Simulation summary

[ωB97M-V//r2SCAN+rVV10 with a CCSD(T) cluster correction] Si(001)-(2×1)-H surface with the in-plane lattice strained −1.5% from its unstrained value, reaction H* + H* → H2(g) (recombinative desorption) with one atom from each of two neighbouring top atoms that aren't dimerised (SiH-H and SiH-H), surface supercell of 2.29 nm² (remark: r2SCAN+rVV10 missed its lab check on barriers; a lower path may exist): E_act = 3.00 eV, reverse activation energy from the adsorbed products = 2.81 eV
[r2SCAN+rVV10] amorphous SiO2 with 4.1 OH per nm², etch step (*O)3SiF + HF(g) → (*O)2SiF2 + *OH (HF breaking the Si-O back bond), at a site where one Si atom starts bonded to F at 1.58, O at 1.60, O at 1.61, O at 1.63 Å, 1.45 nm² cell (remark: this method missed its lab check on barriers; one patch of a glass that a learned potential made; one site of one small amorphous model; the reference surface relaxed to a lower form; the surface is metastable, as it has a lower form): intrinsic barrier from the adsorbed state = 1.24 eV, transition state energy with respect to the separated reactants = 0.75 eV, barrier height for the reverse reaction = 2.13 eV